orthorhombic AgCoVF₆ (silver cobalt vanadium fluoride) (space group Cmm2); PBE+U; magnetic moment: 0.0 μB per atom